Simulation summary

compound	symmetry	case	method	result
CrLiKO4	#82	(100) facet, thickness t = 8.3 Å	HSE12s	calculated smallest valence-to-conduction band gap at the same k-point 4.642 eV
ZnCd5O6	#12	-	DFT-HSE06	volume per atom 12.5 Å3/atom